Calculations on the reaction cyclo[C(CH2CH3)CH2CH2CHCH]* → EtCpH* + H* on Ni(111) (EtCpH: 1-ethylcyclopentadiene) with optB88-vdW//rev-vdW-DF2 (remark: the same calculation in rev-vdW-DF2 missed its lab check) yield an activation barrier from the adsorbed reactant of 0.44 eV. With r2SCAN+rVV10//rev-vdW-DF2, we obtain for the dissociation of SiI3N(C(CH3)(NCH(CH3)2))(CH(CH3)2)* into SiI2N(C(CH3)(NCH(CH3)2))(CH(CH3)2)* and I* on the Si-terminated NiSi2(111) surface (remark: the same calculation in rev-vdW-DF2 missed its lab check; a lower, chelated state may have been missed; the barrier may be too low, as DFT didn't follow the whole path) an activation barrier from the adsorbed reactant of 0.37 eV. With rev-vdW-DF2, we obtain for the reaction Ru(cymene)(tmm)* → Ru(cyclo[C(CH(CH3)2)CHCHC(CH2)CHCH])(tmm)* + H* on Ru(0001) precovered with 10.1 H per nm² (1.59 nm² cell, cymene: p-cymene, tmm: trimethylenemethane) (remark: this method missed its lab check on clean surfaces' barriers; the search may have missed a lower arrangement of the layer) an activation barrier from the adsorbed reactant of 0.18 eV and an energy of the transition state less that on the clean surface, both relative to the gas of 0.42 eV. Calculations on the reaction CH2N(C)CHC* → CH2NC* + CHC* on Ni-terminated δ-Ni2Si(100) (axes b < a < c) with r2SCAN+rVV10//rev-vdW-DF2 (remark: the same calculation in rev-vdW-DF2 missed its lab check) yield an activation barrier from the adsorbed reactant of 0.60 eV. With optB88-vdW//rev-vdW-DF2, we obtain for SiCl2SiCl3* dissociation into SiCl3* and SiCl2* on the Ni/Si-terminated NiSi(111) surface (remark: the same calculation in rev-vdW-DF2 missed its lab check; an earlier saddle may be higher) an activation barrier from the adsorbed reactant of 0.58 eV. Calculations on Al(C2H5)F2* dissociation into AlF2* and C2H5* on the Al/Rh-terminated RhAl(110) surface with optB88-vdW//rev-vdW-DF2 (remark: the same calculation in rev-vdW-DF2 missed its lab check) yield an activation barrier from the adsorbed reactant of 0.85 eV and an energy of the transition state relative to the gas-phase reactant of -1.18 eV. With optB88-vdW//rev-vdW-DF2, we obtain for the reaction PF* → F* + P* on Mo/N-terminated β-Mo2N(001) (remark: the same calculation in rev-vdW-DF2 missed its lab check; the saddle is mainly another motion than the bond's breaking) an activation barrier from the adsorbed reactant of 0.40 eV. With rev-vdW-DF2, we obtain for the cleavage of adsorbed AlH(hfac) into surface-bound AlH and hexafluoroacetylacetonate fragments on Ir(111) (hfac: hexafluoroacetylacetonate) (remark: this method missed its lab check; a bond is so stretched that an adsorbate may be little more than its pieces) an activation barrier from the adsorbed reactant of 1.59 eV. Calculations on the reaction Hacac* → acac* + H* on Si-terminated MnP-type RhSi(011) (axes b < a < c) (Hacac: acetylacetone (enol), acac: acetylacetonate) with r2SCAN+rVV10//rev-vdW-DF2 (remark: the same calculation in rev-vdW-DF2 missed its lab check; the barrier may be too low, as DFT didn't follow the whole path) yield an activation barrier from the adsorbed reactant of 0.43 eV and an energy of the transition state relative to the gas-phase reactant of -1.25 eV. Calculations on H2O* dissociation to OH* and H* on the Al/Ni-terminated NiAl(110) surface at a preadsorbed O coverage of 10.7 nm⁻² (A = 0.94 nm²) with RPBE//rev-vdW-DF2 (remark: the surface itself rearranges; the barrier may be too high, as the path starts above the reactants' lowest state) yield an activation barrier from the adsorbed reactant of 1.28 eV. Calculations on the reaction BHF* → BH* + F* on Mo(111) with optB88-vdW//rev-vdW-DF2 (remark: the same calculation in rev-vdW-DF2 missed its lab check) yield an activation barrier from the adsorbed reactant of 0.35 eV. With rev-vdW-DF2, we obtain for the reaction CHOH* → CH* + OH* on Cu(111) (remark: this method missed its lab check) an activation barrier from the adsorbed reactant of 0.98 eV. Calculations on acac ligand detachment from Rh(acac)3* to give Rh(acac)2* + acac* on Rh(111) with Si preadsorbed at 10.2 × 10¹⁴ atoms/cm² (1.57 nm² cell, acac: acetylacetonate) with rev-vdW-DF2 (remark: this method missed its lab check on clean surfaces' barriers; the saddle is mainly another motion than the bond's breaking) yield an activation barrier from the adsorbed reactant of 0.42 eV and an energy of the transition state relative to the gas-phase reactant of -1.53 eV. Calculations on the dissociation of Ta(N(CH3)2)(NH2)* into Ta(NH2)* and N(CH3)2* on N-terminated ε-TaN(10-11) with r2SCAN+rVV10//rev-vdW-DF2 (remark: the same calculation in rev-vdW-DF2 missed its lab check) yield an activation barrier from the adsorbed reactant of 1.12 eV. Calculations on the reaction C2* → 2 C* on Co/Si-terminated CoSi(100) precovered with 15.4 Si per nm² (A = 1.17 nm²) with r2SCAN+rVV10//rev-vdW-DF2 (remark: the same calculation in rev-vdW-DF2 missed its lab check on clean surfaces' barriers; the surface itself rearranges; the layer rearranges into a higher form than its reference, and a lower one may exist; the slab's lower magnetic state isn't used) yield an activation barrier from the adsorbed reactant of 1.34 eV, a reverse activation barrier from the separately adsorbed products of 2.15 eV and an energy of the transition state less that on the clean surface, both relative to the gas of -1.25 eV. With RPBE//rev-vdW-DF2, we obtain for the reaction Ti(CH3CH(CH3)O)2(NH)* → Ti(CH3CH(CH3)O)2* + NH* on N/Ti-terminated TiN(100) an activation barrier from the adsorbed reactant of 2.52 eV. With r2SCAN+rVV10//rev-vdW-DF2, we obtain for the elementary step CH3NCH2* + * → CH3NCH* + H* on Al3Ti(110) with Al termination (remark: the same calculation in rev-vdW-DF2 missed its lab check) an activation barrier from the adsorbed reactant of 0.53 eV and an energy of the transition state relative to the gas-phase reactant of -0.89 eV. Calculations on the reaction Cu(CH3N(CH3)CH2C(CH3)O)(dmap)* → Cu(dmap)* + CH3N(CH3)CH2C(CH3)O* on Al-terminated θ-CuAl2(001) (dmap: 1-dimethylamino-2-propoxide) with rev-vdW-DF2 (remark: this method missed its lab check; a bond is so stretched that an adsorbate may be little more than its pieces; an earlier saddle may be higher) yield an activation barrier from the adsorbed reactant of 0.46 eV. With r2SCAN+rVV10//rev-vdW-DF2, we obtain for the elementary step CH3CH(CH2)NCH* → CH3CH(CH)NCH* + H* at the Al/Co-terminated (110) surface of CoAl (remark: the same calculation in rev-vdW-DF2 missed its lab check; the slab's lower magnetic state isn't used) an activation barrier from the adsorbed reactant of 0.64 eV. With RPBE//rev-vdW-DF2, we obtain for the SiI* → I* + Si* step on silicon-terminated Mo3Si(110) (remark: the saddle has no imaginary mode on a rigid slab; the saddle is mainly another motion than the bond's breaking) an activation barrier from the adsorbed reactant of 0.28 eV. Calculations on the reaction W(CO)5* → W(CO)4* + CO* on W(110) with rev-vdW-DF2 (remark: this method missed its lab check) yield an activation barrier from the adsorbed reactant of 0.20 eV. With optB88-vdW//rev-vdW-DF2, we obtain for *CH3C(CH3)OH → *CH3C(CH2)OH + *H over Co(0001) (remark: the same calculation in rev-vdW-DF2 missed its lab check) an activation barrier from the adsorbed reactant of 0.53 eV. Calculations on Al(acac)(CH3)2* → Al(CH3)2* + acac* on the Al/Ir-terminated IrAl(110) surface (acac: acetylacetonate) with rev-vdW-DF2 (remark: this method missed its lab check; a bond is so stretched that an adsorbate may be little more than its pieces; the saddle has no imaginary mode on a rigid slab; the barrier may be far too high, as the path may not begin at the reactant's lowest pose; DFT didn't follow the whole path) yield an activation barrier from the adsorbed reactant of 1.26 eV. With optB88-vdW//rev-vdW-DF2, we obtain for transfer of one H atom from adsorbed cyclo[CH2CH2CH2CH2CH2] to the surface, giving cyclo[CH2CH2CH2CH2CH]*, on the silicon-terminated (10-12) facet of NbSi2 (remark: the same calculation in rev-vdW-DF2 missed its lab check) an activation barrier from the adsorbed reactant of 1.34 eV and an energy of the transition state relative to the gas-phase reactant of 0.81 eV. With rev-vdW-DF2, we obtain for the reaction Ti(CH3NCH2)* → Ti* + CH3NCH2* on Si-terminated C49-TiSi2(021) (axes a < c < b) (remark: this method missed its lab check; the surface itself rearranges) an activation barrier from the adsorbed reactant of 1.19 eV. Calculations on the elementary step cyclo[CH(SiH2)CHCHCHCH]* → cyclo[CH(SiH)CHCHCHCH]* + H* over Si-terminated IrSi(011) (lattice parameters b < a < c) with optB88-vdW//rev-vdW-DF2 (remark: the same calculation in rev-vdW-DF2 missed its lab check) yield an activation barrier from the adsorbed reactant of 0.21 eV. Calculations on the reaction CH2N* → HCN* + H* on Si-terminated hexagonal MoSi2(10-11) with optB88-vdW//rev-vdW-DF2 (remark: the same calculation in rev-vdW-DF2 missed its lab check) yield an activation barrier from the adsorbed reactant of 0.85 eV. With rev-vdW-DF2, we obtain for the elementary step *AlH(N(CH3)3) → *Al(N(CH3)3) + *H on the Al/Sc termination of Al3Sc(111) (remark: this method missed its lab check) an activation barrier from the adsorbed reactant of 0.31 eV. Calculations on the reaction (Cp)* → cyclo[CCHCHCHCH]* + H* on Al-terminated γ-TiAl(110) with RPBE//rev-vdW-DF2 yield an activation barrier from the adsorbed reactant of 1.25 eV. Calculations on the reaction Ru(chd)* → Ru(cyclo[CH2CHCHCHCHCH])* + H* on Al-terminated RuAl(100) (chd: 1,3-cyclohexadiene) with optB88-vdW//rev-vdW-DF2 (remark: the same calculation in rev-vdW-DF2 missed its lab check; the barrier may be too low, as DFT didn't follow the whole path) yield an activation barrier from the adsorbed reactant of 0.63 eV. Calculations on the reaction SiBrI* → SiBr* + I* on Si-terminated TaSi2(10-12) with r2SCAN+rVV10//rev-vdW-DF2 (remark: the same calculation in rev-vdW-DF2 missed its lab check) yield an activation barrier from the adsorbed reactant of 0.03 eV.